According to RPBE//rev-vdW-DF2, *CH3NCH → *CH2NCH + *H over Pt(111) (remark: not checked against measurements) has an energy of reaction with all species adsorbed separately of 0.44 eV.
According to optB88-vdW//rev-vdW-DF2, the reaction CO2* → CO* + O* on Ru/Si-terminated CsCl-type RuSi(110) precovered with 6.2 CO per nm² (periodic surface cell of 0.97 square nanometres) (remark: not checked against measurements) has an energy of reaction with all species adsorbed separately of -0.77 eV.
At the rev-vdW-DF2 level, the reaction Ta(NH3)(Cp)* → Ta(NH3)* + (Cp)* on N-terminated ε-TaN(10-11) (remark: this method puts whole depositions too far uphill) shows an energy of reaction with all species adsorbed separately of 0.75 eV.
According to RPBE//rev-vdW-DF2, *RuHCl3 → *RuCl3 + *H on the Al/Ru-terminated RuAl(110) facet (remark: this method puts whole depositions too far uphill) has an energy of reaction with all species adsorbed separately of 0.25 eV.
According to rev-vdW-DF2 on r²SCAN+rVV10 geometries, the reaction Si-O + NH3 → Si-NH2 + H-O of one molecule with one Si-O bond in La2Si2O7 with an amorphous structure (typical-bond average, N = 2) (remark: the same calculation in r2SCAN+rVV10 missed its lab check on reaction energies; a learned potential made the glass; the search is unsure in glasses with a metal; at some sites the attacked bond doesn't fully break; at some sites it includes a lasting rearrangement of the glass) has a ΔrE relative to the infinitely separated molecule and glass, negative if exoergic of 1.01 eV.
According to r²SCAN+rVV10, the reaction Ta-O + HCl → Ta-Cl + H-O of one molecule with one Ta-O bond in Ta2O5 with an amorphous structure (representative scissile bond of 1.9 Å, attacked Ta center 6-fold coordinated by O, departing O 2-fold by Ta with a bond angle of 141°) (remark: this method missed its lab check on reaction energies; a learned potential made the glass; other bonds change too; the search is unsure in glasses with a metal; the molecule splits at another bond first; the attacked bond doesn't fully break) has a ΔrE relative to the infinitely separated molecule and glass, negative if exoergic of 0.99 eV.
At the RPBE//rev-vdW-DF2 level, the reaction CCC* → C2* + C* on Al/Cu-terminated θ-CuAl2(101) (remark: not checked against measurements; the surface itself rearranges) shows an energy of reaction with all species adsorbed separately of 0.75 eV.
At the r²SCAN+rVV10//rev-vdW-DF2 level, the reaction N2H4* → NH2NH* + H* on Ru(10-15) precovered with 1.2 DMPD per nm² (1.69 nm² cell, dmpd: 2,4-dimethylpentadienyl) (remark: not checked against measurements) shows an energy of reaction with all species adsorbed separately of -0.78 eV.